MS1 predicts that an atomically thin sheet of Ge2SeTe [Pmc21] (1L) has an electron affinity χ of 3.37 eV. r²SCAN+D3(BJ) predicts that a sheet of TaPtSe3Te [Cm] (3 layers) has an energy of cleavage of 0.44 J/m². GGA-PBEsol gives a (1 1 0)-oriented Heusler TiNi2Al surface (8.2 Å thick film) a surface formation energy of 2.04 J/m². BLYP predicts that a (11-20)-oriented TaCo2NiSi5 surface [P3m1] (7.6 Å thick film) (remark: doubtful: it includes the strain energy of another functional's geometry) has a surface formation energy of 1.25 J/m². r²SCAN+D3(BJ) gives a sheet of In2Sb2Se3Te3 [C2/m] (1 layer) a computed bandgap energy of 0.00 eV. vdW-DF2 predicts that Hf substituting for Nb in NbRhCuIn [F-43m] (1 in 8) (remark: doubtful: it includes the strain energy of another functional's geometry) has a substitution energy of -0.89 eV. EAM (force field) predicts that a (10-10)-oriented AuCu5 surface [P-62m] (3.9 Å thick film) has a surface formation energy of 1.61 J/m². HISS gives SrTiSn3 [P63/mmc] a density of electronic states g(E) within roughly 0.4 eV on either side of the Fermi level of 0.471 states/eV per atom. HSE predicts that Sb substituting for Hg (site 5 of 7) in Hg7Se2Te5 [P1] (1 in 14) (remark: doubtful: it includes the strain energy of another functional's geometry) has a substitution energy of 1.56 eV. HSE03 predicts that Mn2Fe3Ni3 [P4mm] has a total magnetic moment per atom of 2.41 μB per atom. r²SCAN gives Nb3HfV2GeSi2 [Amm2] a density of electronic states g(E) within roughly 0.4 eV on either side of the Fermi level of 0.529 states/eV per atom, an electron spin polarization in an energy window around E_F of 28.86 %, a largest local spin magnetic moment μ_spin of 1.392 μB and an energy relative to the composition-weighted average of Nb3Hf3GeSi2 and Nb3V3GeSi2 in their P-62m forms of 39.91 meV per atom. HSE predicts that a (0 1 0)-oriented RhAsTe surface [P21/c] (6.2 Å thick film) (remark: doubtful: this k-mesh is coarse for a metal) has a valence band maximum below the vacuum level of 4.92 eV. HSE predicts that CdHg3ZnTe5 [Imm2] has a computed bandgap energy of 0.52 eV. HSE gives a (11-20)-oriented NiSnBi surface [R-3m] (6.4 Å thick film) (remark: doubtful) a density of electronic states g(E) within roughly 0.2 eV on either side of the Fermi level of 0.402 states/eV per atom. GAM gives Mo3Zn2N [P4132] an E_f of 0.04 eV/atom. r²SCAN+D3(BJ) predicts that a (10-11)-oriented BaGa3 surface [P63/mmc] (10.9 Å thick film) has a computed bandgap energy of 0.00 eV. GGA-PBEsol gives a Fe_V center in VMoPtNi [Pmmm] (1-in-8 replacement) a density of electronic states g(E) within roughly 0.4 eV on either side of the Fermi level of 0.882 states/eV per atom, an electron spin polarization in an energy window around E_F of 0.95 %, a total magnetization of the cell of 3.033 μB and a largest local spin magnetic moment μ_spin of 2.291 μB. r²SCAN predicts that a V_Au[0] center in Mg3La3PdAu2 [P31m] (pure-element reservoirs, 54-atom supercell) has an energy of formation of 2.32 eV. r²SCAN gives a (1 0 0)-oriented Mn3Si surface [Pmmn] (8.2 Å thick film) a total magnetic moment per atom of 1.76 μB per atom. r²SCAN predicts that a Vac_Se[0] center (next to 2 Mo and 1 Pt) in a sheet of PtVMoSe6 (pure-element reservoirs, 27-atom supercell) has an energy of formation of 1.19 eV. GGA-PBEsol gives an Yb_Lu center in zircon-type LuVO4 (1-in-6 replacement) (remark: doubtful: the cell isn't fully relaxed) a total magnetization of the cell of 1 μB and a largest local spin magnetic moment μ_spin of 0.843 μB. GFN1-xTB (tight binding) gives Si3GeC4 [Amm2] a computed bandgap energy of 2.89 eV. GGA-PBEsol predicts that Hf2ZrNi2Si3 [C2/m] has a density of electronic states g(E) within roughly 0.4 eV on either side of the Fermi level of 0.546 states/eV per atom. r²SCAN gives a (0 1 0)-oriented CaBiO2Cl surface [P21/m] (8.2 Å thick film) an electron affinity χ of 2.45 eV.